Task: estimate the transition-state theory on rev-vdW-DF2//r²SCAN+rVV10 result for the reaction RuO4 → RuO3* + O* at a full inhibitor layer of bis(dimethylamino)dimethylsilane (bound by SiMe2(NMe2)2 → SiC4H12N* + C2H6N*; 1.1 per nm²), less one molecule per cell, on clean TiN(100) (10 Pa gas pressure, 1.78 nm² cell) (remark: not checked against measurements; from a constrained structure, not a true saddle; its electronic state is in doubt; other bonds change too; with estimated vibrations).
Answer: log10(k_−1/s⁻¹) for the reverse step at 250 °C -2.2 and base-10 logarithm of the reactive sticking coefficient, 250 °C 0.0